Computed values

[DFT (r2SCAN)] wurtzite AlN, Mg_Al-B_Al associate, q = -1: q_Bader(N) for one atom 3.4 Å from the defect center = -2.37 e, q_Bader(Al) for one atom 3.5 Å from the defect center = 2.40 e, q_Bader(N) for one atom 3.5 Å from the defect center = -2.40 e, mean Bader charge on 3 Al atoms at 4.0 Å from the defect centre = 2.39 e, q_Bader(Al) for one atom 4.1 Å from the defect center = 2.40 e, q_Bader(Al) for one atom 4.2 Å from the defect center = 2.40 e